Computed values

Compound  Symmetry  Case  Functional  Remark  Quadrupole coupling eQVzz/h of ⁶⁷Zn [MHz]  Net spin on the atom (in its Voronoi cell) [electrons]
wurtzite ZnO  P63mc  vacancy of O, charge +1, spin 1/2, about C3v symmetry, nucleus: Zn with 4 O at 1.96 to 1.97 Å, 3.25 Å from the atom with the most spin  DD-PBE0 on HSE06 geometries  this charge is never the stable one  -1.41  0.004